Calculated properties

compound; space group; system; method; result
Fe2BaSe4 (100); I4/m, No. 87; 11.5 Å thick film; MVS; "electronic DOS in a window of about ±0.2 eV centered on the Fermi energy 0.639 states/eV per atom; spin polarization ratio near the Fermi energy 39.57 %; maximum spin magnetic moment on a single atom 3.438 Bohr magnetons"
CuNbTe2 (001); P21/m, No. 11; 20.6 Å thick film; HISS; electronic DOS in a window of about ±0.2 eV centered on the Fermi energy 0.192 states/eV per atom
AlGaZn2Ca; -; slab model of the (100) surface, thickness ≈ 10 Å, indexed as {100} in the underlying tetragonal cell; DFT-LDA; electronic DOS in a window of about ±0.2 eV centered on the Fermi energy 0.408 states/eV per atom
CoRh (001); P2/m, No. 10; 6.3 Å thick film; GGA-PBEsol; "electronic DOS in a window of about ±0.2 eV centered on the Fermi energy 1.510 states/eV per atom; spin polarization ratio near the Fermi energy -19.19 %; maximum spin magnetic moment on a single atom 1.878 Bohr magnetons"
Sc4Ag2ZnGa; R-3m; (11-20) surface, 4.7 Å film; r2SCAN meta-GGA; electronic DOS in a window of about ±0.2 eV centered on the Fermi energy 1.049 states/eV per atom
AuNiPt4 (101); P4/mmm, No. 123; 10.7 Å thick film; GGA-PBEsol; "electronic DOS in a window of about ±0.2 eV centered on the Fermi energy 1.409 states/eV per atom; spin polarization ratio near the Fermi energy -28.59 %; maximum spin magnetic moment on a single atom 0.886 Bohr magnetons"
NiPdCo; C2/m, No. 12; -; r²SCAN+rVV10; "electronic DOS in a window of about ±0.2 eV centered on the Fermi energy 0.779 states/eV per atom; spin polarization ratio near the Fermi energy -67.19 %; maximum spin magnetic moment on a single atom 2.121 Bohr magnetons"
Co4Mn (101); I4/m, No. 87; 8.7 Å thick film; r2SCAN meta-GGA; "electronic DOS in a window of about ±0.2 eV centered on the Fermi energy 0.777 states/eV per atom; spin polarization ratio near the Fermi energy -65.52 %; maximum spin magnetic moment on a single atom 3.592 Bohr magnetons"
Ni9PtMn2 (0001); P-3m1, No. 164; 12.3 Å thick film; r2SCAN meta-GGA; "electronic DOS in a window of about ±0.2 eV centered on the Fermi energy 0.760 states/eV per atom; spin polarization ratio near the Fermi energy -60.45 %; maximum spin magnetic moment on a single atom 3.921 Bohr magnetons"
Co5IrSc6 (010); Cmmm, No. 65; 19.7 Å thick film; HSE06 hybrid DFT; "electronic DOS in a window of about ±0.2 eV centered on the Fermi energy 0.324 states/eV per atom; maximum spin magnetic moment on a single atom 1.746 Bohr magnetons"
B19 RhMo; -; -; r2SCAN meta-GGA; "electronic DOS in a window of about ±0.2 eV centered on the Fermi energy 0.771 states/eV per atom; average band velocity magnitude at EF 5.245 10⁵ m/s"
VCo (110); Pm-3m, No. 221; 10.1 Å thick film; N12; "electronic DOS in a window of about ±0.2 eV centered on the Fermi energy 1.357 states/eV per atom; spin polarization ratio near the Fermi energy 42.53 %; maximum spin magnetic moment on a single atom 1.205 Bohr magnetons"